First-principles data

Task: estimate the DFT (r2SCAN) result for Pb₄PtIr₃O₁₃ in R3m, no. 160.
Answer: mass density 11.05 g/cm3, E_hull (compound itself excluded from the hull) -5 meV atom⁻¹, cohesive energy (E_coh) 4.66 eV atom⁻¹ and DOS at the Fermi level 0.30 per eV per atom

Q: What does DFT (r2SCAN) give for Y2Co3Ga in P63/mmc?
A: The mass density is 7.08 g/cm3, the E_hull (compound itself excluded from the hull) is 70 meV atom⁻¹, the cohesive energy (E_coh) is 4.48 eV atom⁻¹ and the DOS at the Fermi level is 0.47 per eV per atom.

Task: estimate the DFT (r2SCAN) result for Nb3Re2Sb2 in I4/mmm.
Answer: calculated bandgap 0.00 eV

Task: estimate the DFT (r2SCAN) result for the V_O (q = 0) defect in yttrium digermanate in C2/m, no. 12.
Answer: vacancy-induced Δμ_tot 0.00 Bohr magnetons

Task: estimate the DFT (r2SCAN) result for FeIr₃ in Pm-3m, no. 221.
Answer: shear modulus G 162 GPa and E 414 GPa

Task: estimate the DFT (r2SCAN) result for AlSiCN in Pmn2₁, no. 31.
Answer: mass density 3.24 g/cm3, E_hull (compound itself excluded from the hull) 54 meV atom⁻¹ and cohesive energy (E_coh) 6.08 eV atom⁻¹

Task: estimate the DFT (r2SCAN) result for Ti4TaN4 in I4/m.
Answer: formation energy per atom -1.70 eV atom⁻¹

Q: What does r²SCAN+U give for Mg₆MnO₈ in Fm-3m, no. 225?
A: The shear modulus G is 114 GPa and the E is 274 GPa.